{"formula": "cubic diamond (C)", "case": "Cu_C, charge -1, spin 1, about C2v symmetry, nucleus: C with 4 C at 1.53 to 1.55 Å, 3.97 Å from the atom with the most spin, mean of 4 alike", "xc": "r²SCAN on HSE06 geometries", "remark": "in a test radical the isotropic part was over 25% off the all-electron value", "¹³C Fermi contact term a [MHz]": 13.8, "anisotropic ¹³C HFC A_aniso (A∥ = A_iso + 2A_aniso) [MHz]": 1.86}
{"formula": "4H-SiC", "case": "Co_Si, 4H polytype, charge 0, spin 1/2, on the hexagonal site of Si, about Cs symmetry, nucleus: C with 3 Si at 1.85 Å and 1 Co at 1.96 Å, 1.96 Å from the atom with the most spin", "xc": "DD-PBE0 on HSE06 geometries", "remark": "may be spin-contaminated", "¹³C Fermi contact term a [MHz]": 38.0, "anisotropic ¹³C HFC A_aniso (A∥ = A_iso + 2A_aniso) [MHz]": 12.0, "spin-up minus spin-down electron count in the atom's Voronoi cell [electrons]": 0.109}